Computed values

We ran HSE06 with spin–orbit coupling on Zn0.6875Cd0.3125Se/Hg0.1875Zn0.5625Mg0.25Se on Zn0.75Cd0.25Se(001) and found that its conduction band offset (Hg0.1875Zn0.5625Mg0.25Se relative to Zn0.6875Cd0.3125Se) is -0.113 eV, its valence band offset (Zn0.6875Cd0.3125Se relative to Hg0.1875Zn0.5625Mg0.25Se) is 0.0679 eV, its calculated band gap Eg of Zn0.6875Cd0.3125Se is 1.91 eV and its calculated band gap Eg of Hg0.1875Zn0.5625Mg0.25Se is 1.86 eV.

When Im-3m Li(110) on Pnma YFeO3(100) is calculated with r²SCAN+rVV10, the shortest film–substrate distance is 1.77 angstrom and the interfacial dipole energy is -0.795 eV.

When a bilayer with PtS2 on top of WTeSe is calculated with r²SCAN+rVV10 with HSE06 band edges (remark: this method failed a lab check: barrier for holes), the valence band offset (WTeSe relative to PtS2) is 1.46 eV.

We ran r²SCAN+rVV10 on Fm-3m NaF(100) on P63mc MgTe(10-10) and found that its ideal work of separation is 0.397 J/m2, its shortest film–substrate distance is 1.96 angstrom and its interfacial dipole energy is -2.93 eV.